MgZr2Pt, thin film exposing the (110) face, about 12 Å thick by HSE06 -> calculated band gap 0.00 eV
V8Mo4Cr(100) surface (No. 12), 8.5 Å film by PBEsol -> electronic DOS in a window of about ±0.2 eV centered on the Fermi energy 1.051 states/eV per atom
Be3SeS2 (No. 12) by sX-LDA (remark: doubtful) -> CBM effective mass 0.49 m0
BaRh2In(10-10) surface (No. 194), 12.0 Å film by r2SCAN+D3(BJ)-ATM -> electronic DOS in a window of about ±0.2 eV centered on the Fermi energy 0.577 states/eV per atom
CaBi2O4 (No. 12), Zr replacing Bi (Zr_{Bi}), 1 in 8 by SCAN0 -> calculated occupied-unoccupied gap 0.000 eV
Zr2TiC2(010) surface (No. 12), 9.3 Å film by HSE12s -> electronic DOS in a window of about ±0.2 eV centered on the Fermi energy 0.289 states/eV per atom
BaAg2Bi2 (P4/nmm) by HSE06 -> electronic DOS in a window of about ±0.2 eV centered on the Fermi energy 0.277 states/eV per atom
Mg2Rh (No. 189), In replacing Mg (In_{Mg}) (12-fold site), 1 in 18 by r2SCAN -> lattice parameter a 7.475 angstrom, length of lattice vector c 3.143 angstrom, mean dopant-site bond length (CN = 12) 2.931 angstrom, relative change in mean atomic volume 0.752 %